Simulation summary

PBEsol run on Pt2Ni2AgRu3 (P1) (remark: doubtful: it relaxed to a cell whose proportions differ from the given one's by over 8%) finished: formation energy from the elements = 0.19 eV/atom
HISS run on InCrGaF6 (C2) finished: m_e* = 0.82 m0
PBEsol run on Pb2AuO2I (R-3m) (remark: without LO-TO splitting) finished: ω_max(Γ) = 563 cm^-1
HSEsol run on InGaAlTe4 (P-42_1m), ordering with P-4 symmetry, 33% of pairs unlike finished: DOS near E_F (about ±0.4 eV) = 0.229 states/eV per atom
WC run on In3Ga2AlP6 (Pm) finished: calculated energy band gap = 1.01 eV
PET-OMAD-S (machine-learned potential) run on Rh2Al3 (Fddd) finished: volume per atom = 13.9 Å3/atom
LDA run on SnZn4Se5 (I4/mmm) finished: DOS near E_F (about ±0.2 eV) = 0.188 states/eV per atom
SCAN+rVV10 run on titanium trisulfide (TiS3) (P2_1/m), [010], [001] shear strain component = +1.5% finished: ΔE vs. the undeformed cell = -0.726 meV/atom, tangential stress = -0.037 GPa